First-principles data

| Compound | Symmetry | Method | Energy of formation [eV/atom] |
|---|---|---|---|
| Hg₃P₂ | Ia3̄, #206 | MACE-MPA-0 (machine-learned potential) | 0.3 |